{"compound": "gaseous V(NHMe)4⁻", "system": "triplet, anion of: tetrakis(methylamido)vanadium", "method": "ωB97M-V//ωB97X-D3(BJ)", "remark": "the singlet is spin-contaminated, so the true gap is probably about twice this", "E(singlet) − E(triplet) [eV]": 0.44}